First-principles data

Crystal  Case  Functional  Remark  net areal density of Ni atoms added per cycle at 400 °C [atoms/nm²]  net areal density of Si atoms added per cycle at 400 °C [atoms/nm²]
thermal ALD of NiSi2 on Si-terminated NiSi2(111) from NiCp2, then SiH2I2  doses: 10 Pa for 2 s then 100 Pa for 10 s, with 5 s purges  a mean-field microkinetic model on optB88-vdW//rev-vdW-DF2 (worse than guessing on published processes)  this model missed its lab check; growth from the precursor alone may be false; the model has no sink for the precursor's carbon, so any that stays limits growth; some by-products' volatility is assumed; self-limited growth, with solid SiC favoured  3.5  7.0
thermal ALD of Ni2Si on Ni-terminated δ-Ni2Si(100) (b < a < c setting) using Ni(CO)4 followed by SiH3N(CH3)2  doses: 10 Pa for 2 s then 100 Pa for 10 s, with 5 s purges  a mean-field microkinetic model on RPBE//rev-vdW-DF2 (worse than guessing on published processes)  this model missed its lab check; growth from the precursor alone may be false; the model has no sink for the precursor's carbon, so any that stays limits growth; saturation is unsure, as dense layers rebuild the surface; unlimited, CVD-like growth from an endless supply of gas, with solid C favoured  140000  91000